DFT results

Ca2AlCoO5 (P1) by PET-OMat-S (machine-learned potential) (remark: not the ground state) → excess enthalpy over a mechanical mixture of Ima2 Ca2Al2O5 and Ima2 Ca2Co2O5 4.473 meV per atom